Calculated properties

formula, system, functional, remark, result
amorphous Ga-Zn oxide (Ga:Zn = 1:1), "O atom (of a hydroxyl; neighbours Ga at 1.90 Å (which has 3 O), Ga at 2.02 Å (5 O); H at 0.976 Å; 0.98 Å from the defect) at an O vacancy holding two H (charge +2; as one H on metal and a hydroxyl; the missing O was bonded to 2 Ga and 2 Zn; nearest metals Ga at 1.8 Å, Zn at 2.6 Å, Zn at 2.9 Å, Ga at 3.0 Å and Zn at 3.1 Å)", LAK ΔSCF on r²SCAN geometries, "a learned potential made the glass; without the cell's charged background, about 0.2 eV higher per unit of positive charge", core-level O 1s binding-energy shift (relative to its element's mean in the defect-free film) 1.60 eV
amorphous Ga₂O₃, "Ga atom (neighbours O at 1.90, 1.94, 1.95, 1.97, 1.99 and 2.21 Å; nearest metal Ga at 2.94 Å; 4.88 Å from the defect) at an O vacancy (charge +1; the missing O was bonded to 3 Ga; nearest metals Ga at 1.9 Å, Ga at 2.0 Å, Ga at 2.2 Å, Ga at 3.1 Å and Ga at 3.3 Å)", LAK on r²SCAN geometries, not checked against measurements; a learned potential made the glass; the isotropic part lacks core polarization; this form is never the stable one in HSE06, isotropic ⁶⁹Ga hyperfine coupling 49.8 MHz; principal ⁶⁹Ga hyperfine value (smallest in size) 47.8 MHz; principal ⁶⁹Ga hyperfine value (middle in size) 48.2 MHz; principal ⁶⁹Ga hyperfine value (largest in size) 53.5 MHz